Simulation summary

* CdTe in F-43m, (100) surface, 19.7 Å slab, with a stepped cut in a cell of 6.55 × 6.55 Å: DFT-r2SCAN (remark: the clean faces are a reconstruction, which may need heat to form; may depend on the slab's thickness; may be a surface state) ionization potential (IP) of the highest occupied state 5.43 eV
* CaO in Fm-3m, (110) surface, 15.2 Å slab, relaxed in the 1×1 cell, cut between atomic planes 1.69 Å apart, with Ca and O outermost on both sides: DFT-r2SCAN (remark: may be a surface state) ionization potential (IP) of the highest occupied state 3.76 eV
* CaF2(1 0 0) surface in #225, fluorite-type structure, 16.3 Å slab, stepped termination in a 3.84 × 7.69 Å cell: DFT-r2SCAN (remark: may depend on the slab's thickness; may be a surface state) ionization potential (IP) of the highest occupied state 8.63 eV